Calculated properties

[HSE06 on r2SCAN geometries] a-InGaZnO4 at a low density of 5.24 g/cm³, Zn atom (bonded to 4 O; 2.96 Å from the defect) at an O vacancy (charge +2; the missing O was bonded to 1 In, 1 Ga and 1 Zn; nearest metals In at 2.2 Å, Zn at 2.7 Å, Ga at 2.8 Å, Zn at 3.0 Å and Zn at 3.2 Å) (remark: such values missed their lab check; a learned potential made the glass): quadrupole coupling C_Q of ⁶⁷Zn = -18.6 MHz